Simulation summary

Oxygen-site carbon (C_O) in YAG (Y3Al5O12) (in the growth that favours it most, with chemical potentials relative to the elements of 0 eV for C and -5.36 eV for O) was studied in r2SCAN with HSE06 band edges (remark: an unsure finite-size correction; not checked against measurements), where its formation energy E_f of the defect with charge +6 for a Fermi level at the top of the valence band equals -9.36 eV and its formation energy E_f of the defect with charge +5 for a Fermi level at the top of the valence band equals -7.57 eV. Li on In's site in wurtzite InN (P63mc) (with chemical potentials relative to the elements of -0.84 eV for Li and 0 eV for In) was studied in r2SCAN with HSE06 band edges (remark: an unsure finite-size correction; not checked against measurements), where its formation energy E_f of the defect with charge +2 for a Fermi level at the top of the valence band equals 2.06 eV, its formation energy E_f of the defect with charge -2 for a Fermi level at the top of the valence band equals 5.43 eV and its defect formation energy at mid-gap equals 2.74 eV. Gallium-site barium (Ba_Ga) in ordered Ga0.75Al0.25P (No. 215) (an ordered alloy, in the growth that favours it most, with chemical potentials relative to the elements of -2.41 eV for Ba and -0.74 eV for Ga) was studied in r2SCAN with HSE06 band edges (remark: not converged with the cell's size; not checked against measurements), where its formation energy E_f of the defect with charge +2 for a Fermi level at the top of the valence band equals 3.88 eV, its formation energy E_f of the defect with charge +1 for a Fermi level at the top of the valence band equals 3.69 eV, its formation energy E_f of the defect with charge 0 for a Fermi level at the top of the valence band equals 4.03 eV, its formation energy E_f of the defect with charge -1 for a Fermi level at the top of the valence band equals 5.12 eV and its defect formation energy at mid-gap equals 3.98 eV. Within r2SCAN+rVV10 with HSE06 band edges, interstitial F in stibnite Sb2S3 (Pnma) (in the growth that favours it most, with chemical potentials relative to the elements of -3.09 eV for F) (remark: a lower state may be missing; an unsure finite-size correction; the guest may have taken a host atom's site; not checked against measurements) is found to have a formation energy E_f of the defect with charge +5 for a Fermi level at the top of the valence band of -1.54 eV. Within r2SCAN with HSE06 band edges, aluminum-site vanadium in luzonite-type Ga0.75Al0.25As (an ordered alloy, in the growth that favours it most, with chemical potentials relative to the elements of -0.57 eV for V and -0.49 eV for Al) (remark: not converged with the cell's size; not checked against measurements) is found to have a formation energy E_f of the defect with charge +1 for a Fermi level at the top of the valence band of 1.35 eV. Gallium-site palladium (Pd_Ga) in ordered Ga0.5Al0.5Sb (No. 115) (an ordered alloy, in the growth that favours it most, with chemical potentials relative to the elements of -1.36 eV for Pd and -0.41 eV for Ga) was studied in r2SCAN+rVV10 with HSE06 band edges (remark: not checked against measurements), where its formation energy E_f of the defect with charge -2 for a Fermi level at the top of the valence band equals 3.95 eV and its formation energy E_f of the defect with charge -3 for a Fermi level at the top of the valence band equals 5.44 eV. Within r2SCAN with HSE06 band edges, aluminum-site barium (Ba_Al) in Al7BN8 (No. 8) (an ordered alloy, on the 4b site with 4 N neighbours at a mean 1.90 Å, in the growth that favours it most, with chemical potentials relative to the elements of -1.12 eV for Ba and -2.23 eV for Al) (remark: a lower state may be missing; the host itself is unstable; the chemical potentials are unsure; not converged with the cell's size; not checked against measurements) is found to have a formation energy E_f of the defect with charge -1 for a Fermi level at the top of the valence band of 7.16 eV and a defect formation energy at mid-gap of 4.62 eV. Within r2SCAN with HSE06 band edges, titanium-site iron (Fe_Ti) in Pb2ZrTiO6 (No. 160) (in the growth that favours it most, with chemical potentials relative to the elements of -2.59 eV for Fe and -8.05 eV for Ti) (remark: not checked against measurements) is found to have a formation energy E_f of the defect with charge +1 for a Fermi level at the top of the valence band of 0.07 eV, a formation energy E_f of the defect with charge 0 for a Fermi level at the top of the valence band of 1.07 eV, a formation energy E_f of the defect with charge -1 for a Fermi level at the top of the valence band of 1.93 eV, a formation energy E_f of the defect with charge -2 for a Fermi level at the top of the valence band of 4.95 eV, a formation energy E_f of the defect with charge -3 for a Fermi level at the top of the valence band of 9.14 eV and a defect formation energy at mid-gap of -0.01 eV. Magnesium-site sodium (Na_Mg) in ordered Mg0.25Zn0.75Se (No. 215) (an ordered alloy, with the pure elements as reservoirs) was studied in HSE (remark: not converged with the cell's size; a lower state may be missing; not checked against measurements), where its formation energy E_f of the defect with charge 0 for a Fermi level at the top of the valence band equals 2.71 eV. A tungsten interstitial defect (W_i) in ordered Mg0.75Cd0.25Te (No. 215) (an ordered alloy, in the growth that favours it most, with chemical potentials relative to the elements of 0 eV for W) was studied in r2SCAN+rVV10 with HSE06 band edges (remark: a lower state may be missing; an unsure finite-size correction; not checked against measurements), where its formation energy E_f of the defect with charge +4 for a Fermi level at the top of the valence band equals 2.44 eV and its formation energy E_f of the defect with charge +3 for a Fermi level at the top of the valence band equals 2.08 eV. Within HSE, a tantalum interstitial defect (Ta_i) in wurtzite BeO (with the pure elements as reservoirs) (remark: a lower state may be missing; a hybrid suits this metal reservoir poorly; not checked against measurements) is found to have a formation energy E_f of the defect with charge -1 for a Fermi level at the top of the valence band of 22.16 eV. Within r2SCAN with HSE06 band edges, a platinum interstitial defect (Pt_i) in rhombohedral YOF (in the growth that favours it most, with chemical potentials relative to the elements of 0 eV for Pt) (remark: a lower state may be missing; an unsure finite-size correction; not checked against measurements) is found to have a formation energy E_f of the defect with charge +4 for a Fermi level at the top of the valence band of -3.67 eV and a formation energy E_f of the defect with charge +3 for a Fermi level at the top of the valence band of -1.99 eV. Within r2SCAN with HSE06 band edges, lead-site tungsten (W_Pb) in PbZrO3 (No. 55) (on the 4h site with 8 O neighbours at a mean 2.73 Å, in the growth that favours it most, with chemical potentials relative to the elements of -2.56 eV for W and 0 eV for Pb) (remark: not checked against measurements) is found to have a formation energy E_f of the defect with charge +4 for a Fermi level at the top of the valence band of -5.42 eV, a formation energy E_f of the defect with charge +3 for a Fermi level at the top of the valence band of -2.91 eV, a formation energy E_f of the defect with charge +2 for a Fermi level at the top of the valence band of -0.60 eV, a formation energy E_f of the defect with charge +1 for a Fermi level at the top of the valence band of 2.67 eV, a formation energy E_f of the defect with charge -1 for a Fermi level at the top of the valence band of 8.72 eV and a formation energy E_f of the defect with charge -2 for a Fermi level at the top of the valence band of 11.94 eV. Within r2SCAN with HSE06 band edges, Ta on In's site in InAl3P4 (P-43m) (an ordered alloy, in the growth that favours it most, with chemical potentials relative to the elements of -1.29 eV for Ta and 0 eV for In) (remark: not checked against measurements) is found to have a formation energy E_f of the defect with charge +2 for a Fermi level at the top of the valence band of 1.03 eV, a formation energy E_f of the defect with charge +1 for a Fermi level at the top of the valence band of 1.79 eV, a formation energy E_f of the defect with charge 0 for a Fermi level at the top of the valence band of 3.09 eV, a formation energy E_f of the defect with charge -1 for a Fermi level at the top of the valence band of 5.61 eV, a formation energy E_f of the defect with charge -2 for a Fermi level at the top of the valence band of 8.56 eV and a defect formation energy at mid-gap of 2.99 eV. Within r2SCAN with HSE06 band edges, substitutional Er on the In site in InAl3As4 (P-43m, no. 215) (ordered phase of the alloy, optimal growth conditions for incorporation, chemical potentials of -2.74 eV (Er) and 0 eV (In) relative to their elemental references) (remark: the guest's 4f shell is frozen; not checked against measurements) is found to have a formation energy E_f of the defect with charge 0 for a Fermi level at the top of the valence band of 1.90 eV and a defect formation energy at mid-gap of 1.90 eV. Within r2SCAN with HSE06 band edges, zinc-site titanium (Ti_Zn) in ordered inverse spinel Zn2SnO4 (No. 91) (on the 4a site with 6 O neighbours at a mean 2.13 Å, in the growth that favours it most, with chemical potentials relative to the elements of -4.46 eV for Ti and -0.48 eV for Zn) (remark: not checked against measurements) is found to have a formation energy E_f of the defect with charge +2 for a Fermi level at the top of the valence band of -4.97 eV and a defect formation energy at mid-gap of -1.70 eV. Aluminum-site potassium (K_Al) in ordered Ga0.125Al0.875N (No. 8) (an ordered alloy, on the 2a site with 4 N neighbours at a mean 1.90 Å, in the growth that favours it most, with chemical potentials relative to the elements of -0.18 eV for K and -2.23 eV for Al) was studied in r2SCAN with HSE06 band edges (remark: a lower state may be missing; not converged with the cell's size; not checked against measurements), where its formation energy E_f of the defect with charge -2 for a Fermi level at the top of the valence band equals 11.48 eV and its defect formation energy at mid-gap equals 6.25 eV. Within r2SCAN+rVV10 with HSE06 band edges, germanium-site silver (Ag_Ge) in ordered GeSe0.75S0.25 (No. 2) (an ordered alloy, on the 2i site with 1 S + 2 Se neighbours at a mean 2.53 Å, in the growth that favours it most, with chemical potentials relative to the elements of 0 eV for Ag and 0 eV for Ge) (remark: not checked against measurements) is found to have a formation energy E_f of the defect with charge -1 for a Fermi level at the top of the valence band of 1.00 eV and a defect formation energy at mid-gap of 0.27 eV. Tantalum-site platinum (Pt_Ta) in ferroelectric LiTaO3 (in the growth that favours it most, with chemical potentials relative to the elements of -0.04 eV for Pt and -8.51 eV for Ta) was studied in r2SCAN with HSE06 band edges (remark: not checked against measurements), where its formation energy E_f of the defect with charge +3 for a Fermi level at the top of the valence band equals -1.50 eV, its formation energy E_f of the defect with charge +2 for a Fermi level at the top of the valence band equals -0.85 eV, its formation energy E_f of the defect with charge +1 for a Fermi level at the top of the valence band equals 0.43 eV, its formation energy E_f of the defect with charge 0 for a Fermi level at the top of the valence band equals 1.95 eV, its formation energy E_f of the defect with charge -1 for a Fermi level at the top of the valence band equals 3.76 eV and its formation energy E_f of the defect with charge -2 for a Fermi level at the top of the valence band equals 7.96 eV. Si on O's site in β-Ga2O3 (C2/m) (on the 4i site with 3 Ga neighbours at a mean 1.87 Å, with the pure elements as reservoirs) was studied in HSE (remark: a lower state may be missing; not checked against measurements), where its formation energy E_f of the defect with charge +4 for a Fermi level at the top of the valence band equals -5.99 eV, its formation energy E_f of the defect with charge +2 for a Fermi level at the top of the valence band equals 0.45 eV and its formation energy E_f of the defect with charge 0 for a Fermi level at the top of the valence band equals 7.14 eV. Ir on Ba's site in tetragonal BaTiO3 (P4mm) (with the pure elements as reservoirs) was studied in HSE (remark: the perfect host is probably unstable at 0 K; a hybrid suits this metal reservoir poorly; not checked against measurements), where its formation energy E_f of the defect with charge 0 for a Fermi level at the top of the valence band equals 7.92 eV and its formation energy E_f of the defect with charge -1 for a Fermi level at the top of the valence band equals 10.44 eV. Arsenic-site cadmium (Cd_As) in As2Se3 (No. 12) (on the 4i site with 6 Se neighbours at a mean 2.68 Å, in the growth that favours it most, with chemical potentials relative to the elements of -1.45 eV for Cd and -0.31 eV for As) was studied in r2SCAN+rVV10 with HSE06 band edges (remark: a lower state may be missing; not checked against measurements), where its formation energy E_f of the defect with charge +1 for a Fermi level at the top of the valence band equals 0.96 eV. Yttrium-site strontium (Sr_Y) in YAl3N4 (No. 8) (an ordered alloy, in the growth that favours it most, with chemical potentials relative to the elements of -0.75 eV for Sr and -2.89 eV for Y) was studied in r2SCAN with HSE06 band edges (remark: the host itself is unstable; the chemical potentials are unsure; not checked against measurements), where its formation energy E_f of the defect with charge +1 for a Fermi level at the top of the valence band equals 2.35 eV, its formation energy E_f of the defect with charge -1 for a Fermi level at the top of the valence band equals 3.61 eV and its defect formation energy at mid-gap equals 1.76 eV. Within HSE, sulfur-site bismuth (Bi_S) in zincblende CdS (No. 216) (with the pure elements as reservoirs) (remark: an unsure finite-size correction; not checked against measurements) is found to have a formation energy E_f of the defect with charge +5 for a Fermi level at the top of the valence band of 1.26 eV.